Simulation summary

PdGaO2 [R-3m]
functional: DFT-r2SCAN
net magnetic moment μ: 0.00 Bohr magnetons per atom

YPd [Cmcm]
functional: DFT-r2SCAN
unscreened plasma frequency ω_p from the r²SCAN functional: 4.77 eV
electrical resistivity of a square nanowire 8 nm wide at 300 K (r2SCAN): 19.1 μΩ-cm
phonon contribution to the resistivity at 77 K (Ziman formula, r2SCAN meta-GGA): 3.05 μΩ-cm
r2SCAN phonon-limited TCR at 300 K: 0.35 % per K
Drude mean free time of electrons at 300 K from the r2SCAN functional: 13.9 fs
ratio of the largest to the smallest principal resistivity: 2.49

Ga2Se3 [R3m]
functional: r²SCAN+rVV10
density: 5.35 g cm⁻³
formation energy ΔE_cp relative to the most competing phases: 75 meV/atom
cohesive energy (E_coh): 3.44 eV per atom
experiment: Ga2Se3 (phase not stated): cohesive energy = 3.37 eV per atom (heats of formation)

LuRhGe3 [I4mm]
functional: a learned potential, which relaxed it where DFT didn't
V (MLIP-relaxed): 18.26 Å^3/atom
formation energy after relaxation with a machine-learned potential only: -0.546 eV per atom
ΔE_hull from MLFF-only structural relaxation: 120 meV/atom

MgPd2Ga [Fm-3m]
functional: DFT-PBEsol
net magnetic moment μ: 0.00 Bohr magnetons per atom

KYS2 [R-3m]
functional: DFT-r2SCAN
hole effective mass in the heaviest direction: 4.18 m_0
energy separation between the highest and second-highest valence bands at the VBM k-point: 0.00 eV
minimum vertical separation between the two lowest conduction bands near the CBM: 2.38 eV
smallest energy separation to the next band among states near the valence band maximum: 0.00 eV
splitting between the spin-up and spin-down conduction band minima: 0.00 eV
splitting between the spin-up and spin-down valence band maxima: 0.00 eV

Ti3B2N2 [R-3m]
functional: DFT-r2SCAN
net magnetic moment μ: 0.00 Bohr magnetons per atom

Hf6OsTe2 [P-62m]
functional: DFT-r2SCAN
enthalpy of formation: -0.50 eV per atom